Simulation summary

Hg7Cu [I4/mmm] | DFT-HSE06 | enthalpy of formation 0.11 eV/atom
Zr3Au2In [P4/mmm] | MS2 | mean atomic volume 20.0 Å³ per atom
ordered Mg0.5Zn0.5La2Ag [R-3m], under uniaxial strain of +1% in the [0001] direction | DFT-HSE06 | calculated energy gap 0.00 eV
PuCo2 [Fd-3m] | DFT (LDA) (remark: doubtful) | total magnetic moment per atom 1.14 μ_B/atom
Zn2SiTe4 [I-42m] | mBEEF | mean atomic volume 31.5 Å³ per atom
Fe4Ni5 [I4/mmm] | MACE-MPA-0 (machine-learned potential) (remark: without LO-TO splitting) | top zone-centre optical mode 253 cm⁻¹
RhCo7 [P-6m2], (11-20) plane strained biaxially by -1.2% | DFT-r2SCAN | electronic density of states near the Fermi level (within about 0.2 eV) 0.762 states/eV per atom | DOS spin polarization near EF -62.10 % | largest atomic spin magnetic moment 1.920 μ_B | E_strained − E_unstrained 3.376 meV/atom | mean in-plane stress σ∥ (positive = tensile) -3.895 GPa
Li2MgI4 [P2/m] | DFT-HSE06 | calculated energy gap 3.36 eV